According to GGA-PBEsol, Ag3Cu2NiSn2 intermetallic (R3m) (external pressure of 16 GPa) has a density of states within about 0.2 eV of the Fermi level of 0.291 states/eV per atom. According to MACE-MPA-0 (machine-learned potential), ordered Ge0.8Si0.2C (Cm) has a bulk modulus of 166 GPa. At the HSE06@PBE level, Na2 O4 Se1 (Cmcm) (+0.75% uniaxial strain parallel to [010]) shows a theoretical band gap of 5.49 eV. According to GW (G0W0@r²SCAN), rubidium barium rhodium fluoride (RbBaRhF6) (F-43m) has a theoretical band gap of 6.16 eV. At the HSE level, Pd7Pb intermetallic (Fm-3m) shows a density of states within about 0.2 eV of the Fermi level of 0.781 states/eV per atom. At the PET-OMat-S (machine-learned potential) level, iridium germanide (Ir8Ge) (I4/mmm) shows a lowest optical phonon at the zone centre (negative if imaginary) of 59.19 cm⁻¹. According to optPBE-vdW, gadolinium palladium silicide (GdPd2Si2) (I4/mmm) (-4.5% uniaxial strain parallel to [001]) has a density of states within about 0.2 eV of the Fermi level of 0.507 states/eV per atom, a spin polarisation near the Fermi level of -17.76 %, a largest spin moment on one atom of 6.771 μB, an energy relative to the unstrained cell of 11.56 meV/atom and a uniaxial stress, positive in tension of -4.868 GPa. According to DFT-LDA, orthorhombic SiSe2 (Ibam) (biaxially strained by +3% in the (001) plane) (remark: doubtful: it relaxed to a cell whose proportions differ from the given one's by over 8%) has an energy relative to the unstrained cell of 2.472 meV/atom and a mean in-plane stress, positive in tension of 0.685 GPa. According to GGA-PBEsol, TiCuPtAl intermetallic (F-43m) has a lowest optical phonon at the zone centre (negative if imaginary) of 95.24 cm⁻¹. At the GGA-PBEsol level, potassium nitride (KN3) (R-3m) shows a lowest optical phonon at the zone centre (negative if imaginary) of 128.4 cm⁻¹, a mean electronic relative permittivity of 2.232, a long-wavelength refractive index (mean over directions) of 1.494 and a birefringence (extraordinary less ordinary index) of 0.384. When KN3 (I4/mcm) is measured, the electronic permittivity is 2.3 and the size of the birefringence is 0.14 (at 589 nm, approximate value). At the HSE level, ordered Hg0.2Mg0.8S (I-4) (+4.5% strain along the [110] axis, no transverse cell relaxation) shows a theoretical smallest direct gap of 3.183 eV, a hole mass (harmonic mean over directions) of 0.823 m_e, an energy relative to the unstrained cell of 12.16 meV/atom and a uniaxial stress, positive in tension of 3.692 GPa. According to PET-MAD-S 1.6 (machine-learned potential), Ca3Sn2O7 (I4/mmm) has a bulk modulus of 145 GPa.